Computed values

According to PBEsol, MoAg in Cmmm (-1% uniaxial deformation along [001]) (remark: doubtful) has an average v_F of 5.100 10⁵ m/s. According to MS2, RuCoGa2 in Fm-3m has an average v_F of 7.527 10⁵ m/s. According to PBEsol, AgFeNiAl in F-43m has an average v_F of 3.512 10⁵ m/s and a maximum atom-resolved spin moment of 2.764 μB. At the WC level, L12 LuAl3 ((001)-plane biaxial strain: +1%) (remark: doubtful) shows an average v_F of 7.062 10⁵ m/s.